Compound	Space group	Method	Remark	Result
Mg<sub>2</sub>Ag<sub>5</sub>Ga<sub>5</sub>	C2/m	DFT (r2SCAN)	-	electric field gradient (EFG) V<sub>zz</sub> at magnesium nuclei -0.18 ×10²¹ V/m²; EFG asymmetry parameter η at the Mg site 0.04; Mg quadrupolar coupling magnitude 0.886 MHz; highest ν<sub>NQR</sub>(Mg) 0.266 MHz
NaCoH<sub>2</sub>BP<sub>2</sub>O<sub>9</sub>	P2<sub>1</sub>/c	r²SCAN+U	-	d<sub>NN</sub>(H–O) 0.97 Å; d<sub>NN</sub>(B–O) 1.45 Å; d<sub>NN</sub>(P–O) 1.49 Å; d<sub>NN</sub>(Co–O) 2.01 Å; d<sub>NN</sub>(Na–O) 2.31 Å
VRuIrAl	F-43m	DFT (r2SCAN)	-	average Bader volume of V 8.8 Å^3; average Bader volume of Ru 18.2 Å^3; average Bader volume of Ir 22.3 Å^3; average Bader volume of Al 4.7 Å^3
orthorhombic Gd<sub>2</sub>TiO<sub>5</sub>	-	DFT (r2SCAN)	-	occupation n_2p per O atom 4.9; band center ε_2p − E<sub>VBM</sub> of occupied O states -2.02 eV
C<sub>13</sub>H<sub>14</sub>ClNO<sub>2</sub>S<sub>2</sub>	P2<sub>1</sub>	r²SCAN+rVV10	-	cell volume per atom 10.8 A^3/atom
AuSnTe	Pmn2<sub>1</sub>	r²SCAN+rVV10	metallic, and in good metals electrons carry most of the heat	ratio of bulk modulus to shear modulus 4.12; v<sub>l</sub> 3.25 km s⁻¹; transverse elastic wave velocity v<sub>t</sub> 1.39 km s⁻¹; Debye-averaged speed of sound 1.57 km s⁻¹; Debye temperature (Θ<sub>D</sub>) 156 K; minimum lattice thermal conductivity 0.37 W m-1 K-1
FeNiPt	Cc	DFT (r2SCAN)	-	d<sub>NN</sub>(Fe–Ni) 2.55 Å; d<sub>NN</sub>(Ni–Pt) 2.57 Å
BiGeF<sub>7</sub>	P2<sub>1</sub>	DFT (r2SCAN)	-	average Bader volume of Bi 16.1 Å^3; average Bader volume of Ge 5.4 Å^3; average Bader volume of F 14.4 Å^3
MgInSn4	C2/m	DFT (r2SCAN)	-	density of states at the Fermi level with spin-orbit coupling 0.46 per eV per atom
AgAuSn<sub>4</sub>	I-4m2	DFT (r2SCAN)	-	CIELAB lightness L* 94; redness (a*) 0.00; colour coordinate b* 1; C* (CIELAB color) 1
CaNb<sub>2</sub>O<sub>4</sub>	Pbcm	DFT (r2SCAN)	-	elastic tensor component C<sub>11</sub> 383 GPa; elastic tensor component C<sub>12</sub> 59.1 GPa; elastic tensor component C<sub>13</sub> 119 GPa; elastic tensor component C<sub>22</sub> 299 GPa; elastic tensor component C<sub>23</sub> 53.6 GPa; elastic tensor component C<sub>33</sub> 380 GPa
VMnIrGa	I-4m2	DFT (r2SCAN)	-	mean combined spin moment of each V atom and the polarization it induces 1.4 μ_B; mean combined spin moment of each Mn atom and the polarization it induces 3.19 μ_B